Simulation summary

pyrite-type nickel disulphide; BEEF-vdW; lattice constant a: 5.715 Å; vs observed: a = 5.68 Å (cubic)
barium magnesium tetrafluoride (space group Cmc21); rev-vdW-DF2; isotropic shear modulus: 31.8 GPa; isotropic Young's modulus: 80.9 GPa; isotropic Poisson's ratio: 0.272; elastic constant C11: 135 GPa; elastic constant C12: 35.0 GPa; elastic constant C13: 63.8 GPa; vs observed: shear modulus 33.18 GPa (orthorhombic, 293 K, Hill average of single-crystal constants, ultrasonic pulse), Poisson's ratio 0.269 (orthorhombic, 293 K, Hill average of single-crystal constants, ultrasonic pulse)